Simulation summary

Within transition-state theory on rev-vdW-DF2//r2SCAN+rVV10, the etch step (*N)2(*NH)Si(NH2) + HF(g) → (*N)2SiF(NH2)···*NH2 (HF adding across the Si-N back bond (to *NH), with a neighbouring group of the surface as the proton's relay) on a-Si$_{3}$N$_{4}$ surface at coverages of 4.3 nm⁻² for NH$_{2}$ and 4.3 nm⁻² for NH (the Si atom with initial neighbours N 1.71 Å, N 1.71 Å, N 1.81 Å, N 1.85 Å, 1.16 nm² slab cell) (remark: r2SCAN+rVV10 missed its lab check on barriers; a higher saddle may lie on the way; its edge-sharing tetrahedra may be unusually reactive; one patch of a glass that a learned potential made; one site of one small amorphous model; the saddle covers only a later part of the step; the surface is metastable, as it has a lower form) is found to have a log10 of the reaction rate per free site in s⁻¹ from the gas phase at 1 Torr and 250 °C of -3.9, a log10 of the reaction rate per free site in s⁻¹ from the gas phase at 1 Torr and 600 °C of -1.4, a log10 of the rate constant in s⁻¹ for passage from the adsorbed state through the TS at 25 °C of -12.0, a log10 of the rate constant in s⁻¹ for passage from the adsorbed state through the TS at 250 °C of -1.0 and a log10 of the rate constant in s⁻¹ for passage from the adsorbed state through the TS at 600 °C of 4.8. Within transition-state theory on HSE06-D3(BJ)//r2SCAN+rVV10 with a ωB97M-V cluster correction, the etch step (*O)3Si(OH) + HCl(g) → (*O)3SiCl + H2O(g) (HCl replacing OH) on amorphous SiO2 with 1.4 free OH per nm² (at the Si that starts bonded to O at 1.62, O at 1.64, O at 1.64 and O at 1.66 Å, whose 1.62 Å bond breaks, 1.45 nm² cell) (remark: r2SCAN+rVV10 missed its lab check on barriers; one patch of a glass that a learned potential made; one site of one small amorphous model; other bonds change too; the surface is metastable, as it has a lower form) is found to have a log10 of the reaction rate per free site in s⁻¹ from the gas phase at 1 Torr and 25 °C of -14.0, a log10 of the reaction rate per free site in s⁻¹ from the gas phase at 1 Torr and 250 °C of -7.2, a log10 of the rate constant in s⁻¹ for passage from the adsorbed state through the TS at 25 °C of -10.3 and a log10 of the rate constant in s⁻¹ for passage from the adsorbed state through the TS at 250 °C of -0.8. The etch step (*Ge)GeH2(OH) + HF(g) → *GeH + GeH2F(OH)(g) (HF breaking the last Ge-Ge back bond) on H-terminated Ge(111) (one H per surface Ge atom) (in-plane cell area of 1.25 nm²) was studied in transition-state theory on HSE06-D3(BJ)//r2SCAN+rVV10 with a CCSD(T) cluster correction (remark: r2SCAN+rVV10 missed its lab check on barriers), where its log10 of the reaction rate per free site in s⁻¹ from the gas phase at 1 Torr and 25 °C equals -27.6, its log10 of the reaction rate per free site in s⁻¹ from the gas phase at 1 Torr and 250 °C equals -14.5, its log10 of the reaction rate per free site in s⁻¹ from the gas phase at 1 Torr and 600 °C equals -7.4, its log10 of the rate constant in s⁻¹ for passage from the adsorbed state through the TS at 25 °C equals -24.9, its log10 of the rate constant in s⁻¹ for passage from the adsorbed state through the TS at 250 °C equals -8.9 and its log10 of the rate constant in s⁻¹ for passage from the adsorbed state through the TS at 600 °C equals -0.4. The reaction H(g) + NH2* → NH* + H2(g) (abstraction by a radical) at a surface C atom on (110) surface of diamond covered with hydrogen except at the reaction site (H on an adjacent C, 1.07 nm² surface cell) was studied in transition-state theory on HSE06-D3(BJ)//r2SCAN+rVV10 with a CCSD(T) cluster correction (remark: r2SCAN+rVV10 missed its lab check on barriers), where its log10 of the reaction rate per free site in s⁻¹ from the gas at 1 Torr and 700 °C equals 3.1, its log10 of the reaction rate per free site in s⁻¹ from the gas at 1 Torr and 900 °C equals 3.3 and its log10 of the reaction rate per free site in s⁻¹ from the gas at 1 Torr and 1100 °C equals 3.5. The reaction O-Ti(OiPr)3* + H2O → O-Ti(OH)(OiPr)2* + iPrOH (co-reactant's ligand exchange; following O-H* + Ti(OiPr)4 → O-Ti(OiPr)3* + iPrOH; the grafted Ti is bonded to two O of the surface) on hydroxylated m-HfO$_{2}$($\bar{1}$11) with 2.3 terminal and 2.3 bridging OH groups per nm² (surface supercell of 1.31 nm²) was studied in transition-state theory on r2SCAN+rVV10 (remark: this method missed its lab check on barriers; the barrier may be largely the molecule's release from another site), where its log10 of the reaction rate per free site in s⁻¹ from the gas at 1 Torr and 300 °C equals -0.3, its log10 of the reaction rate per free site in s⁻¹ from the gas at 1 Torr and 400 °C equals 0.0, its common logarithm of the rate constant in s⁻¹ for the adsorbed reactant to cross the barrier at 100 °C equals -6.8, its common logarithm of the rate constant in s⁻¹ for the adsorbed reactant to cross the barrier at 200 °C equals -2.7, its common logarithm of the rate constant in s⁻¹ for the adsorbed reactant to cross the barrier at 300 °C equals 0.0 and its common logarithm of the rate constant in s⁻¹ for the adsorbed reactant to cross the barrier at 400 °C equals 1.9. The etch step (*Si)(*SiF)2SiF + F2(g) → (*Si)(*SiF)SiF2 + *SiF2 (F2 breaking the Si-Si chain bond) on Si(110), with one F on each top Si atom (1.25 nm² cell) was studied in transition-state theory on HSE06-D3(BJ)//r2SCAN+rVV10 with a CCSD(T) cluster correction (remark: r2SCAN+rVV10 missed its lab check on barriers; a lower path may exist; for an etchant aimed at that atom, though a free one may go elsewhere), where its log10 of the reaction rate per free site in s⁻¹ from the gas phase at 1 Torr and 25 °C equals -2.4, its log10 of the reaction rate per free site in s⁻¹ from the gas phase at 1 Torr and 250 °C equals 0.1 and its log10 of the reaction rate per free site in s⁻¹ from the gas phase at 1 Torr and 600 °C equals 1.6. Within transition-state theory on HSE06-D3(BJ)//r2SCAN+rVV10, the reaction PH3(g) + CH3* → PH2* + CH4(g) (exchange with a surface group; the molecule's H atom bonds to the surface group's C atom, and the rest of the molecule stays on the surface) at a surface Ga atom on otherwise clean GaP(110) surface (H on an adjacent P atom, 1.25 nm² surface cell) (remark: not checked against measurements) is found to have a log10 of the reaction rate per free site (s⁻¹) from the gas phase at 1 Torr and 400 °C of 0.5, a log10 of the reaction rate per free site (s⁻¹) from the gas phase at 1 Torr and 550 °C of 0.7, a log10 of the reaction rate per free site (s⁻¹) from the gas phase at 1 Torr and 700 °C of 0.9, a lg(k/s⁻¹) for passage over the barrier from the adsorbed state at 400 °C of 3.6, a lg(k/s⁻¹) for passage over the barrier from the adsorbed state at 550 °C of 5.1 and a lg(k/s⁻¹) for passage over the barrier from the adsorbed state at 700 °C of 6.1. Within transition-state theory on HSE06-D3(BJ)//r2SCAN+rVV10, the reaction C3H8(g) → CH(CH3)2* + H* (dissociative adsorption; CH(CH3)2 goes to the In adatom and H to the N rest atom) at an adatom and the nearest rest atom (bare In and bare N) on 2×2 In adatom structure of clean InN(000$\bar{1}$) (surface supercell of 1.30 nm²) (remark: r2SCAN+rVV10 missed its lab check on barriers; a spin crossing wasn't calculated) is found to have a log10 of the reaction rate per free site in s⁻¹ from the gas at 1 Torr and 400 °C of 4.1, a log10 of the reaction rate per free site in s⁻¹ from the gas at 1 Torr and 550 °C of 4.0, a log10 of the reaction rate per free site in s⁻¹ from the gas at 1 Torr and 700 °C of 3.9, a common logarithm of the rate constant in s⁻¹ for the adsorbed reactant to cross the barrier at 400 °C of 11.1, a common logarithm of the rate constant in s⁻¹ for the adsorbed reactant to cross the barrier at 550 °C of 11.5 and a common logarithm of the rate constant in s⁻¹ for the adsorbed reactant to cross the barrier at 700 °C of 11.8. Within transition-state theory on RPBE//r2SCAN+rVV10, the reaction H2 → H* + H* (dissociative adsorption) on InP(110) clean surface (surface supercell of 1.47 nm²) (remark: r2SCAN+rVV10 missed its lab check on barriers) is found to have a log10 of the reaction rate per free site in s⁻¹ from the gas at 1 Torr and 100 °C of -16.7, a log10 of the reaction rate per free site in s⁻¹ from the gas at 1 Torr and 200 °C of -12.3, a log10 of the reaction rate per free site in s⁻¹ from the gas at 1 Torr and 300 °C of -9.5 and a log10 of the reaction rate per free site in s⁻¹ from the gas at 1 Torr and 400 °C of -7.4. Within transition-state theory on ωB97M-V//r2SCAN+rVV10 with a CCSD(T) cluster correction, the reaction GeH4(g) + H* → GeH3* + H2(g) (exchange with a surface group; the molecule's Ge atom gives one of its own H atoms to the leaving group, and takes the surface's) at a surface Sn atom next to Ge on H-covered Ge(001)-2×1 (2.56 nm² cell) (remark: not checked against measurements) is found to have a log10 of the reaction rate per free site in s⁻¹ from the gas at 1 Torr and 300 °C of -12.4, a log10 of the reaction rate per free site in s⁻¹ from the gas at 1 Torr and 400 °C of -9.8, a log10 of the reaction rate per free site in s⁻¹ from the gas at 1 Torr and 500 °C of -7.9, a common logarithm of the rate constant in s⁻¹ for the adsorbed reactant to cross the barrier at 300 °C of -5.3, a common logarithm of the rate constant in s⁻¹ for the adsorbed reactant to cross the barrier at 400 °C of -2.5 and a common logarithm of the rate constant in s⁻¹ for the adsorbed reactant to cross the barrier at 500 °C of -0.4. The ligand transfer F* + SnCl4 → Cl* + SnFCl3, which hands Cl to a top La atom (originally bonded to 9 F) on LaF$_{3}$(0001) (cell area 1.33 nm²) was studied in transition-state theory on ωB97M-V//r2SCAN+rVV10 (remark: r2SCAN+rVV10 missed its lab check on barriers; a lower path may exist; the products lie above the transition state), where its log10 of the reaction rate per free site (s⁻¹) from the gas at 1 Torr and 250 °C equals 1.7, its log10 of the reaction rate per free site (s⁻¹) from the gas at 1 Torr and 350 °C equals 1.5, its lg(k/s⁻¹) at 150 °C, reactant already adsorbed equals 0.2, its lg(k/s⁻¹) at 250 °C, reactant already adsorbed equals 2.5 and its lg(k/s⁻¹) at 350 °C, reactant already adsorbed equals 4.0. Within transition-state theory on ωB97M-V//r2SCAN+rVV10, the reaction AsH3(g) → AsH2* + H* (dissociative adsorption; AsH2 goes to the Ga atom and H to the As atom) at two bonded surface atoms (bare Ga and bare As) on GaAs (110) (clean surface, in-plane strain +3.0%) (surface supercell of 1.44 nm²) (remark: r2SCAN+rVV10 missed its lab check on barriers) is found to have a log10 of the reaction rate per free site in s⁻¹ from the gas at 1 Torr and 400 °C of -3.3, a log10 of the reaction rate per free site in s⁻¹ from the gas at 1 Torr and 550 °C of -2.2, a log10 of the reaction rate per free site in s⁻¹ from the gas at 1 Torr and 700 °C of -1.4, a common logarithm of the rate constant in s⁻¹ for the adsorbed reactant to cross the barrier at 400 °C of 2.2, a common logarithm of the rate constant in s⁻¹ for the adsorbed reactant to cross the barrier at 550 °C of 4.1 and a common logarithm of the rate constant in s⁻¹ for the adsorbed reactant to cross the barrier at 700 °C of 5.4. Within transition-state theory on r2SCAN+rVV10, the etch step PF3(g) → F (on 1 Si) + PF2 (on 1 Ge) (PF3 breaking its P-F bond) on bare Si0.5Ge0.5(100), with buckled dimers (p(2×2)) (1.22 nm² cell) (remark: not checked against measurements; a higher saddle may lie on the way; one random arrangement of the alloy) is found to have a log10 of the reaction rate per free site in s⁻¹ from the gas phase at 1 Torr and 250 °C of 3.6, a log10 of the reaction rate per free site in s⁻¹ from the gas phase at 1 Torr and 600 °C of 3.0, a log10 of the rate constant in s⁻¹ for passage from the adsorbed state through the TS at 25 °C of 1.6, a log10 of the rate constant in s⁻¹ for passage from the adsorbed state through the TS at 250 °C of 6.5 and a log10 of the rate constant in s⁻¹ for passage from the adsorbed state through the TS at 600 °C of 9.1. Within transition-state theory on rev-vdW-DF2//r2SCAN+rVV10, the etch step NF3(g) → F (on 1 Ga) + NF2 (on 1 Sb) (NF3 breaking its N-F bond) on pristine GaSb(110) (in-plane cell area of 1.58 nm²) (remark: not checked against measurements) is found to have a log10 of the reaction rate per free site in s⁻¹ from the gas phase at 1 Torr and 25 °C of 3.6, a log10 of the reaction rate per free site in s⁻¹ from the gas phase at 1 Torr and 250 °C of 3.2 and a log10 of the reaction rate per free site in s⁻¹ from the gas phase at 1 Torr and 600 °C of 3.2. Within transition-state theory on ωB97M-V//r2SCAN+rVV10, the reaction GaH(g) + H* → GaH2* (insertion in a surface bond) at a surface N atom on H-covered AlN(000-1) (H on three top atoms in four, 1.00 nm² cell) (remark: not checked against measurements) is found to have a log10 of the reaction rate per free site in s⁻¹ from the gas at 1 Torr and 1100 °C of 2.7, a log10 of the reaction rate per free site in s⁻¹ from the gas at 1 Torr and 1350 °C of 2.9, a log10 of the reaction rate per free site in s⁻¹ from the gas at 1 Torr and 1600 °C of 3.0, a common logarithm of the rate constant in s⁻¹ for the adsorbed reactant to cross the barrier at 1100 °C of 7.8, a common logarithm of the rate constant in s⁻¹ for the adsorbed reactant to cross the barrier at 1350 °C of 8.7 and a common logarithm of the rate constant in s⁻¹ for the adsorbed reactant to cross the barrier at 1600 °C of 9.3. Within transition-state theory on HSE06-D3(BJ)//r2SCAN+rVV10, the etch step HCl(g) → Cl (on 1 Zn) + H (on 1 S), with the surface's Zn-S parted (HCl splitting its H-Cl bond, starting over Zn and S) on bare zinc-blende ZnS(110) (in-plane cell area of 1.22 nm²) (remark: not checked against measurements; a lower path may exist) is found to have a log10 of the reaction rate per free site in s⁻¹ from the gas phase at 1 Torr and 25 °C of 2.0, a log10 of the reaction rate per free site in s⁻¹ from the gas phase at 1 Torr and 250 °C of 2.4, a log10 of the reaction rate per free site in s⁻¹ from the gas phase at 1 Torr and 600 °C of 2.7, a log10 of the rate constant in s⁻¹ for passage from the adsorbed state through the TS at 25 °C of 2.5, a log10 of the rate constant in s⁻¹ for passage from the adsorbed state through the TS at 250 °C of 7.0 and a log10 of the rate constant in s⁻¹ for passage from the adsorbed state through the TS at 600 °C of 9.4. The reaction Si2H6(g) → Si2H5* + H* (dissociative adsorption; Si2H5 goes to the P atom and H to the Ge atom) at the two atoms of one dimer (bare Ge and bare P) on clean germanium (001) surface with a 2×1 reconstruction (surface supercell of 2.56 nm²) was studied in transition-state theory on r2SCAN+rVV10 (remark: this method missed its lab check on barriers), where its log10 of the reaction rate per free site in s⁻¹ from the gas at 1 Torr and 300 °C equals 1.7, its log10 of the reaction rate per free site in s⁻¹ from the gas at 1 Torr and 400 °C equals 1.7, its log10 of the reaction rate per free site in s⁻¹ from the gas at 1 Torr and 500 °C equals 1.6, its common logarithm of the rate constant in s⁻¹ for the adsorbed reactant to cross the barrier at 300 °C equals 8.4, its common logarithm of the rate constant in s⁻¹ for the adsorbed reactant to cross the barrier at 400 °C equals 8.9 and its common logarithm of the rate constant in s⁻¹ for the adsorbed reactant to cross the barrier at 500 °C equals 9.3. Within transition-state theory on HSE06-D3(BJ)//r2SCAN+rVV10, the reaction WF6 → WF5* + F* (dissociative adsorption) on bare monoclinic WO$_{3}$(001) (surface supercell of 1.08 nm²) (remark: r2SCAN+rVV10 missed its lab check on barriers) is found to have a log10 of the reaction rate per free site in s⁻¹ from the gas at 1 Torr and 100 °C of -1.9, a log10 of the reaction rate per free site in s⁻¹ from the gas at 1 Torr and 200 °C of -1.5, a log10 of the reaction rate per free site in s⁻¹ from the gas at 1 Torr and 300 °C of -1.2, a log10 of the reaction rate per free site in s⁻¹ from the gas at 1 Torr and 400 °C of -1.0, a common logarithm of the rate constant in s⁻¹ for the adsorbed reactant to cross the barrier at 100 °C of 0.9 and a common logarithm of the rate constant in s⁻¹ for the adsorbed reactant to cross the barrier at 200 °C of 3.0. The ligand transfer O* + SO2Cl2 → O-SO2Cl* + Cl*, which hands Cl to a top Y atom (originally bonded to 5 O) on bare bixbyite-type Y$_{2}$O$_{3}$(111) (cell area 1.94 nm²) was studied in transition-state theory on RPBE//r2SCAN+rVV10 (remark: not checked against measurements; a barrierless path may exist; a higher saddle may lie on the way; the saddle covers only a later part of the step), where its log10 of the reaction rate per free site (s⁻¹) from the gas at 1 Torr and 350 °C equals -4.1. The reaction O-Sn(tBu)(NMe2)2* + H2O → O-Sn(tBu)(NMe2)(OH)* + HNMe2 (co-reactant's ligand exchange; following O-H* + Sn(tBu)(NMe2)3 → O-Sn(tBu)(NMe2)2* + HNMe2; the grafted Sn is bonded to one O and one OH of the surface) on hydroxylated β-Ga$_{2}$O$_{3}$(010) surface (5.8 terminal OH nm⁻², 5.8 bridging OH nm⁻²) (surface supercell of 1.37 nm²) was studied in transition-state theory on r2SCAN+rVV10 (remark: this method missed its lab check on barriers; a higher saddle may lie on the way; a lower path may exist; the barrier may be largely the molecule's release from another site), where its log10 of the reaction rate per free site in s⁻¹ from the gas at 1 Torr and 100 °C equals 1.1, its log10 of the reaction rate per free site in s⁻¹ from the gas at 1 Torr and 200 °C equals 1.3, its log10 of the reaction rate per free site in s⁻¹ from the gas at 1 Torr and 300 °C equals 1.5, its log10 of the reaction rate per free site in s⁻¹ from the gas at 1 Torr and 400 °C equals 1.7, its common logarithm of the rate constant in s⁻¹ for the adsorbed reactant to cross the barrier at 100 °C equals 1.3 and its common logarithm of the rate constant in s⁻¹ for the adsorbed reactant to cross the barrier at 200 °C equals 3.9. The etch step CH3F(g) → CH3 (on 1 As) + F (on 1 In) (CH3F breaking its C-F bond) on pristine InAs(110) (in-plane cell area of 1.57 nm²) was studied in transition-state theory on HSE06-D3(BJ)//r2SCAN+rVV10 (remark: not checked against measurements), where its log10 of the reaction rate per free site in s⁻¹ from the gas phase at 1 Torr and 25 °C equals -6.2, its log10 of the reaction rate per free site in s⁻¹ from the gas phase at 1 Torr and 250 °C equals -2.7, its log10 of the reaction rate per free site in s⁻¹ from the gas phase at 1 Torr and 600 °C equals -0.7, its log10 of the rate constant in s⁻¹ for passage from the adsorbed state through the TS at 25 °C equals -2.8, its log10 of the rate constant in s⁻¹ for passage from the adsorbed state through the TS at 250 °C equals 3.0 and its log10 of the rate constant in s⁻¹ for passage from the adsorbed state through the TS at 600 °C equals 6.2. Within transition-state theory on HSE06-D3(BJ)//r2SCAN+rVV10, the ligand transfer F* + SOCl2 → Cl* + SOFCl, which hands Cl to a top Hf atom (originally bonded to 6 F) on amorphous HfF$_{4}$ (cell area 1.39 nm²) (remark: r2SCAN+rVV10 missed its lab check on barriers; a lower path may exist; one site of one small amorphous model; the barrier may be largely the molecule's release from another site; the products lie above the transition state) is found to have a log10 of the reaction rate per free site (s⁻¹) from the gas at 1 Torr and 150 °C of -1.0, a log10 of the reaction rate per free site (s⁻¹) from the gas at 1 Torr and 250 °C of -0.8, a log10 of the reaction rate per free site (s⁻¹) from the gas at 1 Torr and 350 °C of -0.6, a lg(k/s⁻¹) at 150 °C, reactant already adsorbed of 0.5, a lg(k/s⁻¹) at 250 °C, reactant already adsorbed of 2.8 and a lg(k/s⁻¹) at 350 °C, reactant already adsorbed of 4.3. The etch step CH3F(g) → CH3 (on 1 Ni) + F (on 1 Ni) (CH3F breaking its C-F bond) on clean NiO(100) surface (cell area 1.38 nm²) was studied in transition-state theory on HSE06-D3(BJ)//r2SCAN+rVV10 (remark: not checked against measurements; no Hubbard U), where its log10 of the reaction rate per free site (s⁻¹) from the gas at 1 Torr and 25 °C equals -38.9, its log10 of the reaction rate per free site (s⁻¹) from the gas at 1 Torr and 250 °C equals -20.6, its log10 of the reaction rate per free site (s⁻¹) from the gas at 1 Torr and 600 °C equals -10.6, its lg(k/s⁻¹) at 25 °C, reactant already adsorbed equals -33.5, its lg(k/s⁻¹) at 250 °C, reactant already adsorbed equals -13.2 and its lg(k/s⁻¹) at 600 °C, reactant already adsorbed equals -2.3. Within transition-state theory on HSE06-D3(BJ)//r2SCAN+rVV10, the etch step NF3(g) → F (on 1 Ti) + F (on 2 Ti) + NF (on 1 O), which frees NOF, with the surface's Ti-O and Ti-O parted (NF3 breaking its N-F bond) on pristine (101) facet of anatase TiO$_{2}$ (cell area 1.16 nm²) (remark: not checked against measurements) is found to have a log10 of the reaction rate per free site (s⁻¹) from the gas at 1 Torr and 25 °C of -11.4, a log10 of the reaction rate per free site (s⁻¹) from the gas at 1 Torr and 250 °C of -5.8, a log10 of the reaction rate per free site (s⁻¹) from the gas at 1 Torr and 600 °C of -2.6, a lg(k/s⁻¹) at 25 °C, reactant already adsorbed of -5.4, a lg(k/s⁻¹) at 250 °C, reactant already adsorbed of 2.2 and a lg(k/s⁻¹) at 600 °C, reactant already adsorbed of 6.3.